DFT results

## BSF (space group P2_1/m)
evGW@r²SCAN results
calculated minimum direct band gap: 6.149 eV

## corundum V2O3 (space group R-3c), -2% biaxial strain in the (10-10) plane
MGGAC results
mean density of states in a window of roughly ±0.2 eV centred on EF: 0.362 states/eV per atom
degree of spin polarisation around EF: 99.12 %
maximum site-projected spin moment: 1.888 μ_B
experimental value: unstrained V2O3 (R-3c): ordered moment = 1.2 μB (for V)

## Sn2SiGe5 (space group Cm)
PBEsol results
lowest optical phonon frequency at Γ (imaginary shown as negative): 43.11 cm⁻¹

## TlY2RbS4 (space group P-6m2)
LDA results
mean atomic volume: 24.8 Å³/atom

## Al3CuPt2 (space group P-3m1)
r²SCAN results
formation enthalpy: -0.81 eV/atom

## NbTaGe2Si2 (space group Amm2)
AM05 results
calculated band gap: 0.00 eV

## GeSiO4 (space group Cmmm), -0.8% biaxial strain in the (010) plane
r²SCAN results
longest Si–neighbour distance in the first coordination sphere: 1.789 Å
perpendicular strain ε⊥ along the (010) normal: 0.223 %

## LaBiFeAlO6 (space group R3)
HSE03 results
remark: not the ground state
magnetic moment per atom: 0.50 μB per atom

## Ni4PdSr (space group P-6m2)
PET-OMat-S (machine-learned potential) results
remark: without LO-TO splitting
highest optical phonon frequency at Γ: 261 cm⁻¹

## sinoite (Si2N2O)
PBEsol results
lowest optical phonon frequency at Γ (imaginary shown as negative): 175.2 cm⁻¹
mean κ_lat (T = 300 K): 75.85 W m⁻¹ K⁻¹
lattice thermal conductivity (κxx + κyy + κzz)/3 at room temperature with one isotope per element: 77.01 W m⁻¹ K⁻¹

## Zn2CdSSe2 (space group Cm), +1% uniaxial strain along [100]
r²SCAN results
elastic strain energy: 0.627 meV/atom
uniaxial stress σ (positive in tension): 0.858 GPa

## CdSe (space group P4_2/mnm), +3.6% shear strain between [110] and [001]
HSE06 results
lowest optical phonon frequency at Γ (imaginary shown as negative): 17.48 cm⁻¹

## Ga2AgY3 (space group P4/mmm)
r²SCAN results
lowest optical phonon frequency at Γ (imaginary shown as negative): 71.63 cm⁻¹

## Mg4IrPtSi2 (space group P-6m2)
SCAN+rVV10 results
mean atomic volume: 16.3 Å³/atom

## RaNiBr6 (space group R-3m)
optB86b-vdW results
mean atomic volume: 28.6 Å³/atom

## Cd2Sn2SeTe3 (space group Pm)
PBEsol results
mean atomic volume: 32.4 Å³/atom

## Cs2PdH3Cl (space group Amm2)
PBEsol results
lowest optical phonon frequency at Γ (imaginary shown as negative): 50.11 cm⁻¹
average ε∞: 3.300
polarization-averaged long-wavelength refractive index: 1.817

## LiAl2S3I (space group Cm)
PET-MAD-S 1.6 (machine-learned potential) results
mean atomic volume: 23.7 Å³/atom

## Au2Pd2SnSb (space group R3m)
SG4 results
formation enthalpy: -0.14 eV/atom

## zinc-blende GaAs
PBEsol on HSE06 bands with spin–orbit coupling results
directionally averaged electron mobility at room temperature: 9341 cm² V⁻¹ s⁻¹
electron mobility along the stress direction at room temperature: 9341 cm² V⁻¹ s⁻¹
average electron mobility perpendicular to the stress at room temperature: 9341 cm² V⁻¹ s⁻¹
μh (300 K, directional average): 417.1 cm² V⁻¹ s⁻¹
hole mobility parallel to the applied stress at room temperature: 417.1 cm² V⁻¹ s⁻¹
average hole mobility perpendicular to the stress at room temperature: 417.1 cm² V⁻¹ s⁻¹
experimental value: electron mobility = 8800 cm²/(V s) (low-field), hole mobility = 400 cm²/(V s) (low field)

## Al2Ta3ZrC2 (space group P3m1)
r²SCAN results
mean density of states in a window of roughly ±0.2 eV centred on EF: 0.323 states/eV per atom

## Sn2NbS2Se4 (space group P3m1)
MS-B86bl results
remark: doubtful: it includes the strain energy of another functional's geometry
formation enthalpy: -0.40 eV/atom

## NbLiSO6 (space group R3)
r²SCAN results
mean atomic volume: 9.5 Å³/atom

## Ba2GeI6 (space group R-3m)
PET-OMAD-S+D3(BJ) (machine-learned potential) results
lowest optical phonon frequency at Γ (imaginary shown as negative): 17.08 cm⁻¹